RPBE on rescaled r2SCAN geometries gives a freestanding 0.47-nm-diameter nanowire oriented along the [111] direction of cubic molybdenum (Mo) [Im-3m, #229] (3 atoms per repeat) (remark: the relaxation wasn't fully converged; functionals differ widely on its moments; another spin state competes) a highest atom-resolved magnetic moment of 0.00 μ_B.

r2SCAN meta-GGA gives interstitial hydrogen next to a carbon-for-silicon substitution in low quartz (silica) (charge +1, C1 symmetry, atom: the defect's H, with 1 O as neighbours) a H···O distance to the nearest acceptor that the O–H bond points toward of 2.18 Å, an O···O separation in the O–H···O contact with the nearest acceptor that the bond faces of 3.15 Å and an O-H···O angle to the nearest acceptor that the O-H bond points toward of 174 °.

a collision-limit estimate on ωB97M(2)//PBE0-D3(BJ) predicts that the gas-phase reaction Zr(NH2)(NMe2)3 → Zr(NMe2)3 + NH2 (remark: not checked against measurements) has an upper bound on log10(k∞/s⁻¹) at 200 °C of -29.0, an upper bound on log10(k∞/s⁻¹) at 300 °C of -20.9 and an upper bound on log10(k∞/s⁻¹) at 400 °C of -15.3.

r2SCAN meta-GGA gives interstitially incorporated Li in amorphous Sc2O3 (charge +1, mean over cells) (remark: a learned potential made the glass) a Bader charge of Li at the start of migration of 0.89 e, a M_tot (initial state of migration) of 0 μ_B, a shortest interatomic distance to Li in the initial state of migration of 1.83 Å and an E_strain(IS) of the amorphous host, migration of 0.91 eV.

r2SCAN meta-GGA gives an O atom (bonded to 3 In and 1 Zn; 3.35 Å from the defect) at an O vacancy holding one H (charge +1; as H on metal; the missing O was bonded to 1 In, 1 Ga and 2 Zn; nearest metals Zn at 1.8 Å, Zn at 2.1 Å, In at 2.5 Å, Ga at 2.9 Å and Zn at 3.4 Å) in amorphous phase of In-Ga-Zn-O with 4:2:3 cation stoichiometry (remark: such values missed their lab check; a learned potential made the glass; the sign means little, as η is near 1) a C_Q (e²qQ/h) of ¹⁷O of 2.21 MHz and an electric-field-gradient (EFG) asymmetry η of 0.92.

r2SCAN-D4//ωB97X-D3(BJ) gives the gas-phase ion-pair formation e⁻ + SiF2(NMe2) → SiF(NMe2)⁺ + F⁻ + e⁻ (remark: not checked against measurements) a 0 K thermochemical threshold energy of 10.04 eV.

r2SCAN meta-GGA predicts that a self-supporting film (orientation (100), thickness 2.87 nm) of cubic nickel disilicide (NiSi2) [Fm-3m, #225] (21 atomic layers, both faces Si-terminated, 300 K, current along [011], by projection on atomic spheres) has a fraction of the ballistic conductance carried by surface states (more than 75% of their weight within 5 Å of the surface) of 30 %.

HSE06 on r2SCAN geometries gives an O atom (neighbours Ga at 1.84 Å (which has 4 O), Ga at 1.90 Å (5 O), Ga at 1.94 Å (3 O); 2.7 Å from the defect) at an O vacancy (charge +1; the missing O was bonded to 3 Ga; nearest metals Ga at 1.9 Å, Ga at 2.2 Å, Ga at 2.6 Å, Ga at 2.7 Å and Ga at 2.9 Å) in amorphous Ga2O3 (remark: a learned potential made the glass; this form is never the stable one in HSE06) a s-projected atomic spin population (PAW sphere) of 0.014 electrons and a p-orbital spin population in the atom's PAW sphere of 0.046 electrons.

rev-vdW-DF2 predicts that the reaction CH3NHCCH2* → CH2CNHCH2* + H* on Ru(0001) has a transition-state C–H bond length for the bond being broken of 1.48 Å, a magnitude of the TS imaginary frequency with the slab atoms held fixed of 981 cm⁻¹, a net Bader charge of the adsorbate at the transition state of -0.45 e and a ZPE correction to E_a,fwd of -0.17 eV.

transition-state theory on HSE06-D3(BJ)//r2SCAN+rVV10 predicts that the reaction C6H11O* + H2 → C6H12O + H* at a full inhibitor layer of 3-hexyne (bound by hexyne + H* → C6H11*; 2.7 per nm²) on OH-terminated amorphous TiO2 (4.1 OH nm⁻²) (1.46 nm² cell, gas at 10 Pa) (remark: r2SCAN+rVV10 missed its lab check on layers' densities and losses; one patch of a glass that a learned potential made) has a k_B T² d ln k/dT for the reaction from the adsorbed state at 250 °C of 1.53 eV, a log10(k/s⁻¹) from the adsorbed state at 250 °C of -4.7, a log10(k_rev/s⁻¹) at 250 °C of 10.6, an Arrhenius-form activation energy for release of the gaseous product from the surface at 250 °C of 0.85 eV, a log10 k_des (k_des in s⁻¹) for the gaseous product at 250 °C of 9.9 and a log10 of the reactive uptake coefficient at 250 °C of -18.2.

HSE06 ΔSCF predicts that a Si atom (bonded to 1 O at 1.69 Å, 1 H at 1.72 Å and 3 C at 1.90 to 1.91 Å; bonded to the added H; 0.8 Å into the 4H-SiC from the interface at the Si face (0001) of 4H-SiC) at interstitial H (charge -1; 2.5 Å into the 4H-SiC from the interface at the Si face (0001) of 4H-SiC) in a stack of SiO2 on 4H-SiC(0001) and (000-1) (remark: atoms' shifts narrowly missed their lab check; one small model of the interface; the frozen core made Si's shifts 12% too large in test molecules) has a Si 2p XPS chemical shift from the mean binding energy in the defect-free 4H-SiC interior of -0.33 eV.

optB88-vdW//rev-vdW-DF2 predicts that the (110) surface of IrSi [Pnma] (outer planes as cut: Si/Si/Ir2/Si at depths of 0.0/0.4/0.9/1.4 Å, axes: 5.6 × 3.3 × 6.3 Å) (remark: not checked against measurements) has a surface energy per unit area (at mid-range chemical potentials) of 1.9 J m⁻².

HSE06 on r2SCAN geometries gives a Zn atom (bonded to 4 O; 3.88 Å from the defect) at interstitial H (charge +1; as a hydroxyl; nearest metals Ga at 2.4 Å, Ga at 2.5 Å, Zn at 2.7 Å, Ga at 3.0 Å and Ga at 3.1 Å) in amorphous InGaZnO4 (remark: such values missed their lab check; a learned potential made the glass; the sign means little, as η is near 1) a nuclear quadrupole coupling constant C_Q of ⁶⁷Zn of 21.1 MHz.

ωB97M-V//ωB97X-D3(BJ) gives the gas-phase dissociative electron attachment e⁻ + SnMe3(OPh) → SnMe2(OPh)⁻ + CH3 (remark: not checked against measurements) a 0 K thermochemical threshold energy of 0.58 eV.

PBE0-D3(BJ)//ωB97X-D3(BJ) gives the gas-phase dissociative electron attachment e⁻ + MgMe(NH2) → MgMe + NH2⁻ (remark: not checked against measurements) a 0 K thermochemical threshold energy of 2.85 eV.

ωB97M-V//r2SCAN+rVV10 gives the reaction N-H* + HfCl4 → N-HfCl3* + HCl at a full inhibitor layer of butanal (bound by butanal → C4H8O*; 0.9 per nm²) on amorphous Si3N4 with 4.3 NH2 and 4.3 NH per nm² (1.16 nm² cell) (remark: not checked against measurements; from a constrained structure, not a true saddle; its edge-sharing tetrahedra may be unusually reactive; one patch of a glass that a learned potential made; the slab has a lower form) a TS energy relative to separated reactants of -1.25 eV, an activation energy from the adsorbed state of 0.80 eV and a change in transition-state energy due to the inhibitor (inhibited − uninhibited, most favorable site on each) of 0.07 eV.

TASK on r2SCAN geometries predicts that β-Ga2O3 (C2/m) with 8.33% Mo occupancy of the Ga sublattice (N_Mo = 3.2×10²¹ cm⁻³) (periodic array of neutral dopants, site beside 6 O, at the undoped r2SCAN lattice, no spin-orbit coupling) (remark: not checked against measurements) has an rms electron–impurity matrix element times supercell volume at momentum transfer 0.87 Å⁻¹, 1.74 eV from the band edge of 27 eV Å³.

r2SCAN on HSE06 geometries predicts that an oxygen-for-phosphorus substitution in gallium phosphide (GaP) (charge 0, spin 1/2, about C3v symmetry, nucleus: P with 4 Ga at 2.35 to 2.39 Å, 4.42 Å from the atom with the most spin, mean of 6 alike) (remark: the isotropic part lacks core polarization) has an isotropic hfcc a(³¹P) of 4.18 MHz and an anisotropic part of the ³¹P hyperfine tensor, (A∥ − a_iso)/2 of 2.13 MHz.

r2SCAN on rescaled PBEsol geometries predicts that cleavage through a sheet of Ru on Co sites in the (0001) plane of Co [P63/mmc] (4.78 Ru per nm² or 1 per 4 primitive cells of the plane, neutral cell, cut between atomic planes 1.98 Å apart) (remark: not checked against measurements) has a relaxed work of separation W_sep (both surfaces combined) of 4.31 J m⁻².

r2SCAN meta-GGA gives orthorhombic B3Nb2 [Cmcm, #63] (remark: not checked against measurements) a ρλ along the a axis at constant λ of 10.8 ×10⁻¹⁶ Ω m², a ρ₀λ product along b (constant mean free path approximation) of 14.5 ×10⁻¹⁶ Ω m², a resistivity–mean free path product for transport along c, constant-λ approximation of 8.62 ×10⁻¹⁶ Ω m² and a ρλ averaged over directions at constant λ of 10.8 ×10⁻¹⁶ Ω m².

ωB97X-D3(BJ) gives the exchange reaction Ta(CH3)3Cl2(g) + Si2H6(g) → TaH(CH3)2Cl2(g) + CH3SiH2SiH3(g) a Ta–C bond distance (reacting bond, first reactant) of 2.14 Å, a MBO(Ta–C) for the reacting bond in the first reactant of 1.10, a q(Ta) (Hirshfeld, reactant 1) of 0.68 e, a d(Si–H) of the reacting bond in the second reactant of 1.49 Å, a Si-H Mayer BO (reacting bond, reactant 2) of 0.95 and a Hirshfeld charge q(Si) at the reaction centre of the second reactant of 0.2 e.

DFT (PBEsol) gives rutile TiO2 ((110) film strained 25% of the way to the lattice of MoO2, space group Imma, the ideal rutile cell's axes a ≤ b, single domain at 0 K and fixed strain) (remark: the same calculation in r2SCAN+rVV10 missed its lab check; undoped rutile TiO2 comes out much too soft) a smallest eigenvalue of the static dielectric tensor of 146, an intermediate principal component of the diagonalized static dielectric tensor of 185 and a maximum static dielectric eigenvalue ε_max of 341.

a mean-field microkinetic model on r2SCAN+rVV10//rev-vdW-DF2 (worse than guessing on published processes) predicts that TaF5/SiH3Cl thermal ALD of TaSi2 (TaF5 dosed first) on Si-terminated TaSi2(10-12) (doses: 10 Pa for 2 s then 100 Pa for 10 s, with 5 s purges) (remark: this model missed its lab check; some by-products' volatility is assumed; saturation is unsure, as dense layers rebuild the surface; self-limited growth) has a net Si growth per cycle at 200 °C of 2.3 atoms/nm² and a net Ta growth per cycle at 200 °C of 1.2 atoms/nm².

rev-vdW-DF2 gives a bilayer of MoSSe (S-Mo-Se from the bottom) in AbA BaB stacking (sites lettered from the bottom, anions in capitals) (remark: not checked against measurements; sensitive to the choice of valence shells) an interlayer spacing d (between the facing atomic planes) of 3.101 Å.